Simulation summary

hexagonal NaSb₃O₉ (space group P6/mmm), under biaxial strain of -2% in the (0001) plane by DFT (PBE) (remark: doubtful) => density of states N(E) averaged over approximately E_F ± 0.4 eV 0.511 states/eV per atom, E_strain 13.92 meV per atom
GaAl2NAs2 (space group P3m1) by WC => theoretical E_gap 0.0 eV
cinnabar-type CdTe (space group P3₂21), with the lattice vectors of HgTe by DFT (r2SCAN) => C44 18.47 GPa, ν (Hill average) 0.299, longitudinal sound velocity v_l (polycrystalline) 3.151 km s⁻¹, S-wave velocity of the polycrystalline material 1.689 km s⁻¹, elastic Debye temperature θ_D 175.4 K [experimental value: unstrained CdTe (zincblende, F-43m): Poisson's ratio 0.41, longitudinal speed of sound 3.4 km/s (300 K), transverse speed of sound 1.7 km/s (300 K), Debye temperature 160 K (calorimetric, low-temperature limit)]
Ti2Rh5Cu2Al5 (space group P4mm) by DFT (PBEsol) => formation energy -0.8 eV per atom
hexagonal WC (space group P6₃mc) by PET-OMat-S (machine-learned potential) => softest optical mode frequency at q = 0 (negative if unstable) 16.81 1/cm
orthorhombic Pb₂TiRuO₆ (space group Pmm2), under biaxial strain of -1.6% in the (001) plane by hybrid DFT (HSE06) => net magnetic moment μ 0.2 Bohr magnetons per atom
tetragonal Pb₂HfSnO₆ (space group P4mm), under biaxial strain of +1% in the (001) plane by PET-OMAD-S (machine-learned potential) => V/N 14 A^3/atom
rhombohedral ScBN₂ (space group R3m), under 1.5 GPa by SevenNet-l3i5 (machine-learned potential) => V/N 10 A^3/atom
tetragonal MgCuO₂ (space group P4mm), under 8 GPa by rev-vdW-DF2 => theoretical E_gap 0.0 eV
tetragonal SnO₂ (space group P4₂/mnm), with the lattice vectors of TiO₂ by GW (G0W0 from LDA) => theoretical E_gap 5.3 eV [experimental value: unstrained SnO2 (rutile, P42/mnm): band gap 3.7 eV]
Ge2SSe, sheet, -1.2% biaxial strain in its plane by DFT (PBE) (remark: doubtful) => electron effective mass 0.27 m_e
rhombohedral SnZnSe₂ (space group R-3m) by DFT (PBEsol) (remark: without LO-TO splitting) => ω_max(Γ) 155 1/cm